Computed values

We ran rVV10 on CdPtSn [F$\bar{4}$3m] and found that its formation energy is -0.38 eV per atom.
We ran SevenNet-0 (machine-learned potential) on Cr$_{10}$FeCo [I4/mmm] and found that its shear modulus (Hill average) is 21.48 GPa, its Young's modulus (Hill average) is 62.55 GPa, its elastic constant C11 is 298.2 GPa, its elastic constant C12 is 227.9 GPa, its elastic constant C13 is 195.7 GPa and its elastic constant C33 is 298.9 GPa.